{"formula": "Ba3Br5Cl", "sg": "C2/c", "xc": "r2SCAN+rVV10", "hole effective mass along the b axis [m₀]": 0.50, "hole mass 21° off the c-axis [m₀]": 2.6, "effective mass of holes in a direction inclined at 2° to [101] [m₀]": 3.1}
{"formula": "potassium lithium titanium arsenide K2LiTiAs2", "sg": "Ibam", "xc": "r2SCAN+rVV10", "effective mass of holes in the c direction [m₀]": 3.7, "hole effective mass along the b axis [m₀]": 21}
{"formula": "lithium neptunium vanadium sulfide Li2Np2VS6", "sg": "C2/m", "xc": "DFT (r2SCAN)", "hole effective mass along the b axis [m₀]": 4.0, "effective mass of holes in a direction inclined at 14° to [10−1] [m₀]": 4.4, "effective mass of holes in a direction inclined at 16° to [101] [m₀]": 12}
{"formula": "SrRhAtO6", "sg": "P312", "xc": "DFT (r2SCAN)", "hole effective mass in the ab plane [m₀]": 2.8, "effective mass of holes in the c direction [m₀]": 5.8}
{"formula": "lithium palladium oxide LiPd2O4", "sg": "Imma", "xc": "DFT (r2SCAN)", "effective mass of holes in the c direction [m₀]": 4.4, "hole effective mass along the a axis [m₀]": 6.5, "hole effective mass along the b axis [m₀]": 19}
{"formula": "GePbS4Tl2", "sg": "P21/c", "xc": "r2SCAN+rVV10", "hole mass 12° off the c-axis [m₀]": 1.2, "hole effective mass along the b axis [m₀]": 1.4, "hole mass 12° off the bc-plane normal [m₀]": 2.6}
{"formula": "C14H11O4Rb", "sg": "C2/c", "xc": "r2SCAN+rVV10", "hole effective mass along the b axis [m₀]": 1.3, "hole mass 4° off the c-axis [m₀]": 2.7, "hole mass 4° off the bc-plane normal [m₀]": 28}
{"formula": "sodium barium antimonide NaBaSb", "sg": "P-62m", "xc": "r2SCAN+rVV10", "hole effective mass in the ab plane [m₀]": 0.89, "effective mass of holes in the c direction [m₀]": 0.16}
{"formula": "C8H5BrN2S", "sg": "P-1", "xc": "r2SCAN+rVV10", "effective mass of holes in a direction inclined at 5° to [1−1−1] [m₀]": 1.4, "effective mass of holes in a direction inclined at 16° to [110] [m₀]": 5.3, "effective mass of holes in a direction inclined at 18° to [1−11] [m₀]": 15}
{"formula": "Ba3Sb2O6", "sg": "C2/m", "xc": "DFT (r2SCAN)", "hole band mass in a direction inclined at 3° to [100] [m₀]": 0.29, "hole effective mass along the b axis [m₀]": 0.60, "mh* (3° from c*) [m₀]": 5.7}
{"formula": "holmium copper sulfide HoCuS2", "sg": "Pnma", "xc": "DFT (r2SCAN)", "hole effective mass along the b axis [m₀]": 0.70, "effective mass of holes in the c direction [m₀]": 1.4, "hole effective mass along the a axis [m₀]": 2.2}
{"formula": "rhombohedral barium cerate", "xc": "DFT (r2SCAN)", "hole effective mass in the ab plane [m₀]": 1.8, "effective mass of holes in the c direction [m₀]": 1.5}
{"formula": "C36H28N2NiO2", "sg": "P-1", "xc": "r2SCAN+rVV10", "effective mass of holes in the c direction [m₀]": 3.3, "hole effective mass at 14° from the b axis [m₀]": 20}
{"formula": "Ge2O6V", "sg": "P21/c", "xc": "r2SCAN+U", "effective mass of holes in the c direction [m₀]": 4.6, "hole effective mass along the b axis [m₀]": 10}
{"formula": "rubidium actinium bismuth oxide Rb3AcBi2O6", "sg": "P-3m1", "xc": "DFT (r2SCAN)", "hole effective mass in the ab plane [m₀]": 2.1, "effective mass of holes in the c direction [m₀]": 2.5}
{"formula": "Na3NpHf2N6", "sg": "C2/m", "xc": "DFT (r2SCAN)", "effective mass of holes in a direction inclined at 7° to [101] [m₀]": 1.8, "hole effective mass along the b axis [m₀]": 2.2, "effective mass of holes in a direction inclined at 4° to [10−1] [m₀]": 3.7}
{"formula": "Hg2I2PbS2", "sg": "P4/mbm", "xc": "r2SCAN+rVV10", "hole effective mass in the ab plane [m₀]": 3.4, "effective mass of holes in the c direction [m₀]": 0.82}
{"formula": "K2Co3O6", "sg": "C2", "xc": "r2SCAN+U", "hole effective mass along the a axis [m₀]": 3.7, "hole effective mass along the b axis [m₀]": 7.2, "effective hole mass along the ab-plane normal [m₀]": 19}
{"formula": "gamma-sulfur", "sg": "P2/c", "xc": "r2SCAN+rVV10", "hole mass 9° off the c-axis [m₀]": 0.81, "hole mass 9° off the bc-plane normal [m₀]": 5.6}
{"formula": "potassium cadmium plutonium oxide K2CdPu3O12", "sg": "P2/c", "xc": "DFT (r2SCAN)", "hole mass 21° off the bc-plane normal [m₀]": 20}
{"formula": "Ca2CmTaO6", "sg": "Pc", "xc": "DFT (r2SCAN)", "hole mass 18° off the bc-plane normal [m₀]": 21, "mh* perpendicular to that direction [m₀]": 16}
{"formula": "FrTl3Cl8", "sg": "P-3m1", "xc": "r2SCAN+rVV10", "hole effective mass in the ab plane [m₀]": 7.8}
{"formula": "yttrium dititanate", "sg": "C2/m", "xc": "DFT (r2SCAN)", "hole mass 23° off the bc-plane normal [m₀]": 1.2, "hole effective mass along the b axis [m₀]": 4.0, "hole mass 23° off the c-axis [m₀]": 4.3}
{"formula": "Li3Ni4FeO8", "sg": "P-1", "xc": "r2SCAN+U", "effective mass of holes in a direction inclined at 13° to [110] [m₀]": 1.0, "effective mass of holes in a direction inclined at 2° to [011] [m₀]": 2.2, "effective mass of holes in a direction inclined at 13° to [101] [m₀]": 2.6}